At the r2SCAN level, PbGeS3 (P21/c) shows a total magnetic moment per atom of 0.00 μB per atom.
According to PBE, hexagonal beryllium diboride (P6₃/mmc) has a total magnetic moment per atom of 0.00 μB per atom.
According to PBE, trigonal WVCrO₆ (P-31c) has a volume per atom of 10.5 Å3/atom.
At the PBE level, monoclinic Cu₃O₄ (P2₁/c) shows a volume per atom of 10.9 Å3/atom.